Calculated properties

Within r2SCAN shifted to the HSE06 gap, orthorhombic PbSc₂S₄ (Pnma) is found to have a refractive index for 589 nm light polarised parallel to the a-axis of 3.06, a refractive index along the b axis at 589 nm of 3.09 and an index of refraction along c at a wavelength of 589 nm of 3.12. Within r2SCAN+rVV10, MnSb2N4H8S4 (C2/c) is found to have a maximum spin moment within an atomic sphere of 4.22 μB, a mean spin-splitting energy over the uppermost 1 eV of the occupied bands of 0.015 eV, an average spin splitting in the lowest 1 eV of unoccupied states of 0.024 eV and an energy of the lowest competing magnetic order relative to the lowest altermagnetic order of -0.1 meV per magnetic atom. Within r2SCAN+rVV10 shifted to the HSE06 gap, ZnIn2Se2S2 (P1) is found to have a refractive index n for 589 nm light polarised at 58° to the c axis of 2.67, a refractive index at 589 nm in a direction 6° from the a axis of 2.71 and a n(589 nm) at 31° from the b axis of 2.77. tetragonal Ca₃YPd₄ (P4/mmm) was studied in r2SCAN, where its mean Ca Bader volume equals 13.7 Å3, its mean Y Bader volume equals 15.1 Å3 and its mean Pd Bader volume equals 29.2 Å3. CaAu2Al (R-3m) was studied in r2SCAN, where its mean Ca Bader volume equals 14.3 Å3, its mean Au Bader volume equals 31.2 Å3 and its mean Al Bader volume equals 10.0 Å3. Within r2SCAN+U, tetragonal TlVCl₂F (P4/mmm) is found to have a m*_DOS (electrons) of 0.32 mₑ, a conduction band effective density of states Nc at room temperature of 4.5e+18 cm^-3, a separation between the lowest conduction band and the next one of the same spin of 0.82 eV, an effective mass of a hole (m*h) of 9.6 mₑ, a hole DOS effective mass of 19 mₑ and a NV (300 K) of 2.1e+21 cm^-3. Within r2SCAN, tetragonal ScNi₅As (P4/mmm) (remark: metallic, and in good metals electrons carry most of the heat) is found to have a Pugh ratio (K/G) of 2.46, a compressional wave velocity of 5.76 km s⁻¹, a shear-wave speed cs of 2.96 km s⁻¹, a mean acoustic wave velocity of 3.32 km s⁻¹, a θD of 423 K and a κph,min of 1.2 W/(m K). Within GW (G0W0@r2SCAN), L-SbOF (Pnma) is found to have a theoretical band gap Eg of 5.22 eV. Within r2SCAN, monoclinic K(H₃PO₄)(H₂PO₄) (P2₁/c) is found to have a m*_DOS (electrons) of 0.54 mₑ, a conduction band effective density of states Nc at room temperature of 9.9e+18 cm^-3, a ΔE to next CB of 1.20 eV, an effective mass of a hole (m*h) of 12 mₑ, a hole DOS effective mass of 12 mₑ and a NV (300 K) of 1.1e+21 cm^-3. triclinic C₂₆H₄₂Si₂ (P1̄) was studied in r2SCAN+rVV10, where its mean Si Bader volume equals 4.6 Å3, its mean C Bader volume equals 11.8 Å3 and its mean H Bader volume equals 7.1 Å3. Within r2SCAN+U shifted to the HSE06 gap, rhombohedral In₂CrVO₆ (R3) is found to have an ordinary refractive index at 589 nm of 2.23 and an index of refraction along c at a wavelength of 589 nm of 2.18. C4H14F6N8S2Si (P-1) was studied in r2SCAN+rVV10, where its mean atoms-in-molecules (AIM) charge on Si equals 3.41 e, its mean atoms-in-molecules (AIM) charge on C equals 1.32 e, its mean atoms-in-molecules (AIM) charge on N equals -1.31 e, its mean atoms-in-molecules (AIM) charge on H equals 0.50 e, its mean atoms-in-molecules (AIM) charge on S equals 0.00 e and its mean atoms-in-molecules (AIM) charge on F equals -0.87 e. Ba2CoTeO6 (Fm-3m) was studied in r2SCAN+U, where its maximum spin moment within an atomic sphere equals 2.63 μB. cubic MgNi₂Al (Fm3̄m) was studied in r2SCAN, where its Ni 3d orbital occupancy per atom equals 9.0, its normalized first moment of the occupied Ni 3d projected density of states about EF equals -2.01 eV, its Al 3p orbital occupancy per atom equals 2.9 and its normalized first moment of the occupied Al 3p projected density of states about EF equals -3.57 eV. orthorhombic RbPu₂Br₇ (Cmmm) was studied in HSE06, where its theoretical band gap Eg equals 3.01 eV. Within r2SCAN+rVV10, Cs2TlPbBr6 (P21/c) is found to have a mean atoms-in-molecules (AIM) charge on Cs of 0.87 e, a mean atoms-in-molecules (AIM) charge on Tl of 0.86 e, a mean atoms-in-molecules (AIM) charge on Pb of 1.19 e and a mean atoms-in-molecules (AIM) charge on Br of -0.63 e.